crystal & system & theory & remark & result \\
\hline
a-GaZnO (Ga:Zn = 1:2) & O atom (bonded to 1 Ga and 3 Zn; 3.15 Å from the defect) at interstitial H (charge +1; as a hydroxyl; nearest metals Zn at 2.3 Å, Zn at 2.4 Å, Ga at 2.5 Å, Zn at 2.8 Å and Zn at 3.0 Å) & r2SCAN & not checked against measurements; a learned potential made the glass; without the cell's charged background, about 0.2 eV higher per unit of positive charge; with the core hole its sign may differ & initial-state O 1s core-level binding energy shift relative to the O average in the defect-free film 0.01 eV; change in the atom's initial-state O 1s binding energy on introducing the defect -0.03 eV \\
amorphous In-Ga-Zn oxide (In:Ga:Zn = 1:4:1) & O atom (bonded to 3 In; 2.35 Å from the defect) at interstitial H (charge +1; as a hydroxyl; nearest metals Ga at 2.4 Å, In at 2.7 Å, Ga at 3.0 Å, Zn at 3.1 Å and Ga at 3.4 Å) & r2SCAN & not checked against measurements; a learned potential made the glass; without the cell's charged background, about 0.2 eV higher per unit of positive charge; with the core hole its sign may differ & initial-state O 1s core-level binding energy shift relative to the O average in the defect-free film -0.45 eV; change in the atom's initial-state O 1s binding energy on introducing the defect 0.34 eV \\
a-InGaO (In:Ga = 1:1) & O atom (bonded to 1 In and 2 Ga; 3.43 Å from the defect) at an O vacancy with one H 4.3 Å away (charge -1; as H on metal; the missing O was bonded to 1 In and 2 Ga; the metals nearest to the vacant site are Ga at 1.6 Å, Ga at 1.7 Å, In at 1.8 Å, Ga at 2.7 Å and Ga at 4.2 Å) & r2SCAN & not checked against measurements; a learned potential made the glass; metals trap two of the electrons, and in HSE06 such forms are almost never as stable as charge +1; without the cell's charged background, about 0.2 eV higher per unit of positive charge; with the core hole its sign may differ & initial-state O 1s core-level binding energy shift relative to the O average in the defect-free film 0.04 eV; change in the atom's initial-state O 1s binding energy on introducing the defect -0.26 eV \\
a-GaZnO (Ga:Zn = 2:1) & O atom (bonded to 3 Ga; 2.88 Å from the defect) at interstitial H (charge -1; as H on metal; nearest metals Ga at 1.6 Å, Ga at 3.3 Å, Ga at 3.4 Å, Ga at 3.5 Å and Ga at 3.5 Å) & r2SCAN & not checked against measurements; a learned potential made the glass; usually not the lowest form at this charge; without the cell's charged background, about 0.2 eV higher per unit of positive charge; with the core hole its sign may differ & initial-state O 1s core-level binding energy shift relative to the O average in the defect-free film -0.08 eV; change in the atom's initial-state O 1s binding energy on introducing the defect -0.06 eV \\
a-GaZnO (Ga:Zn = 5:1) & O atom (bonded to 4 Ga; 2.93 Å from the defect) at an O vacancy (charge 0; the missing O was bonded to 3 Ga; nearest metals Ga at 1.2 Å, Ga at 1.7 Å, Ga at 2.6 Å, Ga at 3.1 Å and Ga at 3.1 Å) & r2SCAN & not checked against measurements; a learned potential made the glass; includes a lasting rearrangement of the glass; with the core hole its sign may differ & initial-state O 1s core-level binding energy shift relative to the O average in the defect-free film 0.72 eV; change in the atom's initial-state O 1s binding energy on introducing the defect -0.19 eV \\
amorphous InGaZnO4 quenched at 270 K/ps & O atom (bonded to 1 In, 1 Ga and 1 Zn; 3.89 Å from the defect) at an O vacancy with one H 2.3 Å away (charge -1; as H on metal; the missing O was bonded to 2 In and 2 Zn; the metals nearest to the vacant site are Zn at 1.6 Å, In at 1.8 Å, Zn at 1.9 Å, In at 2.3 Å and Ga at 3.4 Å) & r2SCAN & not checked against measurements; a learned potential made the glass; it may ionize in a larger cell; metals trap two of the electrons, and in HSE06 such forms are almost never as stable as charge +1; without the cell's charged background, about 0.2 eV higher per unit of positive charge; with the core hole its sign may differ & initial-state O 1s core-level binding energy shift relative to the O average in the defect-free film -0.91 eV; change in the atom's initial-state O 1s binding energy on introducing the defect -0.14 eV \\
a-GaZnO (Ga:Zn = 1:5) & O atom (neighbours Zn at 1.87 Å (which has 3 O), Zn at 1.93 Å (4 O), Zn at 1.98 Å (4 O), Zn at 2.29 Å (4 O); 2.61 Å from the defect) at interstitial H (charge -1; as H on metal; nearest metals Zn at 1.7 Å, Zn at 1.7 Å, Ga at 2.9 Å, Zn at 3.2 Å and Zn at 3.2 Å) & r2SCAN & not checked against measurements; a learned potential made the glass; usually not the lowest form at this charge; without the cell's charged background, about 0.2 eV higher per unit of positive charge; with the core hole its sign may differ & initial-state O 1s core-level binding energy shift relative to the O average in the defect-free film -0.28 eV; change in the atom's initial-state O 1s binding energy on introducing the defect -0.86 eV \\
a-InZnO (In:Zn = 1:5) & O atom (bonded to 1 In and 2 Zn; 2.93 Å from the defect) at interstitial H (charge -1; as H on metal; nearest metals Zn at 1.7 Å, Zn at 1.7 Å, Zn at 2.1 Å, Zn at 2.6 Å and In at 3.1 Å) & r2SCAN & not checked against measurements; a learned potential made the glass; usually not the lowest form at this charge; without the cell's charged background, about 0.2 eV higher per unit of positive charge; with the core hole its sign may differ & initial-state O 1s core-level binding energy shift relative to the O average in the defect-free film -0.43 eV; change in the atom's initial-state O 1s binding energy on introducing the defect 0.01 eV \\
a-InGaO (In:Ga = 2:1) & O atom (bonded to 1 In and 2 Ga; 2.51 Å from the defect) at an O vacancy (charge +2; the missing O was bonded to 3 In and 1 Ga; nearest metals In at 2.3 Å, Ga at 2.4 Å, In at 2.5 Å, In at 3.2 Å and Ga at 3.5 Å) & r2SCAN & not checked against measurements; a learned potential made the glass; without the cell's charged background, about 0.2 eV higher per unit of positive charge; with the core hole its sign may differ & initial-state O 1s core-level binding energy shift relative to the O average in the defect-free film 0.04 eV; change in the atom's initial-state O 1s binding energy on introducing the defect 0.62 eV \\
non-crystalline Ga2O3 & O atom (bonded to 3 Ga; 3.09 Å from the defect) at an O vacancy (charge +2; the missing O was bonded to 4 Ga; nearest metals Ga at 2.1 Å, Ga at 2.1 Å, Ga at 2.3 Å, Ga at 2.4 Å and Ga at 3.1 Å) & r2SCAN & not checked against measurements; a learned potential made the glass; without the cell's charged background, about 0.2 eV higher per unit of positive charge; with the core hole its sign may differ & initial-state O 1s core-level binding energy shift relative to the O average in the defect-free film 0.64 eV; change in the atom's initial-state O 1s binding energy on introducing the defect 0.33 eV \\
amorphous In-Ga-Zn oxide (In:Ga:Zn = 3:1:1) & O atom (neighbours Ga at 1.82 Å (which has 4 O), In at 2.11 Å (6 O), In at 2.19 Å (5 O)), defect-free, quenched sample 7 & r2SCAN & not checked against measurements; a learned potential made the glass & initial-state O 1s core-level binding energy shift relative to the O average in the defect-free film 0.53 eV \\
a-InGaO (In:Ga = 1:2) & O atom (neighbours Ga at 1.85 Å (which has 4 O), Ga at 1.86 Å (4 O), In at 2.11 Å (5 O)), defect-free quenched configuration #8 & r2SCAN & not checked against measurements; a learned potential made the glass & initial-state O 1s core-level binding energy shift relative to the O average in the defect-free film 0.38 eV \\
amorphous In-Ga oxide (In:Ga = 1:5) & O atom (bonded to 1 In and 2 Ga; 3.61 Å from the defect) at an O vacancy with two H 3.9 and 4.1 Å away (charge 0; as two H on metals; the missing O was bonded to 3 Ga; the metals nearest to the vacant site are Ga at 2.1 Å, Ga at 2.1 Å, Ga at 2.8 Å, Ga at 2.9 Å and Ga at 2.9 Å) & r2SCAN & not checked against measurements; a learned potential made the glass; includes a lasting rearrangement of the glass; with the core hole its sign may differ & initial-state O 1s core-level binding energy shift relative to the O average in the defect-free film -0.51 eV; change in the atom's initial-state O 1s binding energy on introducing the defect -0.23 eV \\
amorphous multicomponent oxide with In, Ga and Zn cations in a mole ratio of 1:1:2 & O atom (bonded to 1 In, 1 Ga and 2 Zn; 2.88 Å from the defect) at an O vacancy holding two H (charge +2; as one H on metal and a hydroxyl; the missing O was bonded to 1 In, 1 Ga and 2 Zn; nearest metals Zn at 2.0 Å, Zn at 2.0 Å, In at 2.2 Å, Ga at 2.4 Å and Zn at 3.4 Å) & r2SCAN & not checked against measurements; a learned potential made the glass; without the cell's charged background, about 0.2 eV higher per unit of positive charge; with the core hole its sign may differ & initial-state O 1s core-level binding energy shift relative to the O average in the defect-free film 1.02 eV; change in the atom's initial-state O 1s binding energy on introducing the defect 0.30 eV \\
amorphous multicomponent oxide with In, Ga and Zn cations in a mole ratio of 10:1:1 & O atom (neighbours In at 2.05 Å (which has 4 O), In at 2.11 Å (5 O), In at 2.23 Å (5 O); 2.37 Å from the defect) at an O vacancy holding one H (charge -1; as H on metal; the missing O was bonded to 4 In; nearest metals In at 1.7 Å, In at 1.9 Å, In at 2.6 Å, In at 2.6 Å and In at 4.0 Å) & r2SCAN & not checked against measurements; a learned potential made the glass; it may ionize in a larger cell; metals trap two of the electrons, and in HSE06 such forms are almost never as stable as charge +1; without the cell's charged background, about 0.2 eV higher per unit of positive charge; with the core hole its sign may differ & initial-state O 1s core-level binding energy shift relative to the O average in the defect-free film 0.15 eV; change in the atom's initial-state O 1s binding energy on introducing the defect -0.44 eV \\
amorphous multicomponent oxide with In, Ga and Zn cations in a mole ratio of 1:3:6 & O atom (bonded to 1 In, 1 Ga and 2 Zn; 3.80 Å from the defect) at an O vacancy with one H 2.9 Å away (charge -1; as H on metal; the missing O was bonded to 1 Ga and 2 Zn; the metals nearest to the vacant site are Ga at 1.5 Å, Zn at 1.7 Å, Zn at 1.8 Å, Zn at 2.7 Å and Ga at 3.3 Å) & r2SCAN & not checked against measurements; a learned potential made the glass; metals trap two of the electrons, and in HSE06 such forms are almost never as stable as charge +1; without the cell's charged background, about 0.2 eV higher per unit of positive charge; with the core hole its sign may differ & initial-state O 1s core-level binding energy shift relative to the O average in the defect-free film -0.11 eV; change in the atom's initial-state O 1s binding energy on introducing the defect -0.32 eV \\
amorphous multicomponent oxide with In, Ga and Zn cations in a mole ratio of 3:2:1 & O atom (bonded to 3 In; to 4 In without the defect; 2.40 Å from the defect) at an O vacancy holding two H (charge +2; as one H on metal and a hydroxyl; the missing O was bonded to 2 In, 1 Ga and 1 Zn; nearest metals Zn at 1.8 Å, Ga at 1.9 Å, In at 2.8 Å, In at 2.8 Å and In at 3.2 Å) & r2SCAN & not checked against measurements; a learned potential made the glass; without the cell's charged background, about 0.2 eV higher per unit of positive charge; with the core hole its sign may differ & initial-state O 1s core-level binding energy shift relative to the O average in the defect-free film 0.10 eV; change in the atom's initial-state O 1s binding energy on introducing the defect 0.34 eV \\
amorphous multicomponent oxide with In, Ga and Zn cations in a mole ratio of 1:3:2 & O atom (bonded to 2 Ga and 1 Zn; 3.71 Å from the defect) at an O vacancy with one H 2.2 Å away (charge -1; as H on metal; the missing O was bonded to 3 Ga; the metals nearest to the vacant site are Ga at 1.6 Å, Ga at 1.6 Å, Ga at 2.5 Å, Ga at 3.2 Å and Ga at 3.3 Å) & r2SCAN & not checked against measurements; a learned potential made the glass; metals trap two of the electrons, and in HSE06 such forms are almost never as stable as charge +1; without the cell's charged background, about 0.2 eV higher per unit of positive charge; with the core hole its sign may differ & initial-state O 1s core-level binding energy shift relative to the O average in the defect-free film 0.43 eV; change in the atom's initial-state O 1s binding energy on introducing the defect -0.09 eV \\
amorphous multicomponent oxide with In, Ga and Zn cations in a mole ratio of 1:1:4 & O atom (bonded to 1 Ga and 3 Zn; 2.84 Å from the defect) at an O vacancy with one H 2.1 Å away (charge -1; as H on metal; the missing O was bonded to 1 Ga and 2 Zn; the metals nearest to the vacant site are Ga at 1.5 Å, Zn at 1.6 Å, Zn at 1.9 Å, Ga at 3.3 Å and Zn at 3.4 Å) & r2SCAN & not checked against measurements; a learned potential made the glass; it may ionize in a larger cell; metals trap two of the electrons, and in HSE06 such forms are almost never as stable as charge +1; without the cell's charged background, about 0.2 eV higher per unit of positive charge; with the core hole its sign may differ & initial-state O 1s core-level binding energy shift relative to the O average in the defect-free film 0.22 eV; change in the atom's initial-state O 1s binding energy on introducing the defect -0.20 eV \\
amorphous multicomponent oxide with In, Ga and Zn cations in a mole ratio of 2:3:1 & O atom (bonded to 2 Ga and 1 Zn; to 2 Ga and 2 Zn without the defect; 3.72 Å from the defect) at interstitial H (charge -1; as a hydroxyl; nearest metals Zn at 2.3 Å, Ga at 2.5 Å, In at 2.7 Å, In at 3.0 Å and Ga at 3.1 Å) & r2SCAN & not checked against measurements; a learned potential made the glass; it may ionize in a larger cell; metals trap two of the electrons, and in HSE06 such forms are almost never as stable as charge +1; includes a lasting rearrangement of the glass; without the cell's charged background, about 0.2 eV higher per unit of positive charge; with the core hole its sign may differ & initial-state O 1s core-level binding energy shift relative to the O average in the defect-free film -0.08 eV; change in the atom's initial-state O 1s binding energy on introducing the defect -0.34 eV \\
a-InZnO (In:Zn = 5:1) & O atom (bonded to 2 In and 1 Zn; to 3 In and 1 Zn without the defect; 2.44 Å from the defect) at interstitial H (charge -1; as H on metal; nearest metals In at 1.9 Å, In at 2.0 Å, Zn at 2.7 Å, In at 2.9 Å and In at 3.5 Å) & r2SCAN & not checked against measurements; a learned potential made the glass; usually not the lowest form at this charge; includes a lasting rearrangement of the glass; without the cell's charged background, about 0.2 eV higher per unit of positive charge; with the core hole its sign may differ & initial-state O 1s core-level binding energy shift relative to the O average in the defect-free film -0.66 eV; change in the atom's initial-state O 1s binding energy on introducing the defect -0.33 eV \\
amorphous In-Zn oxide (In:Zn = 2:1) & O atom (bonded to 1 In and 3 Zn; 3.43 Å from the defect) at an O vacancy holding one H (charge +1; as H on metal; the missing O was bonded to 3 In and 1 Zn; nearest metals In at 2.1 Å, Zn at 2.4 Å, In at 2.6 Å, In at 2.7 Å and In at 3.0 Å) & r2SCAN & not checked against measurements; a learned potential made the glass; includes a lasting rearrangement of the glass; without the cell's charged background, about 0.2 eV higher per unit of positive charge; with the core hole its sign may differ & initial-state O 1s core-level binding energy shift relative to the O average in the defect-free film 0.17 eV; change in the atom's initial-state O 1s binding energy on introducing the defect 0.16 eV \\
amorphous multicomponent oxide with In, Ga and Zn cations in a mole ratio of 5:1:6 & O atom (bonded to 1 In, 1 Ga and 1 Zn; to 1 In, 1 Ga and 2 Zn without the defect; 2.04 Å from the defect) at interstitial H (charge -1; as a hydroxyl; nearest metals Zn at 2.3 Å, In at 2.5 Å, Ga at 2.8 Å, In at 3.0 Å and Zn at 3.2 Å) & r2SCAN & not checked against measurements; a learned potential made the glass; it may ionize in a larger cell; metals trap two of the electrons, and in HSE06 such forms are almost never as stable as charge +1; includes a lasting rearrangement of the glass; without the cell's charged background, about 0.2 eV higher per unit of positive charge; with the core hole its sign may differ & initial-state O 1s core-level binding energy shift relative to the O average in the defect-free film -0.06 eV; change in the atom's initial-state O 1s binding energy on introducing the defect -0.21 eV \\
amorphous multicomponent oxide with In, Ga and Zn cations in a mole ratio of 2:1:1 & O atom (bonded to 1 In, 2 Ga and 1 Zn; 3.85 Å from the defect) at interstitial H (charge -1; as H on metal; nearest metals In at 1.8 Å, Ga at 1.9 Å, Ga at 2.7 Å, Ga at 3.2 Å and In at 3.2 Å) & r2SCAN & not checked against measurements; a learned potential made the glass; the structure isn't a minimum in HSE06; usually not the lowest form at this charge; includes a lasting rearrangement of the glass; without the cell's charged background, about 0.2 eV higher per unit of positive charge; with the core hole its sign may differ & initial-state O 1s core-level binding energy shift relative to the O average in the defect-free film -0.28 eV; change in the atom's initial-state O 1s binding energy on introducing the defect -0.34 eV \\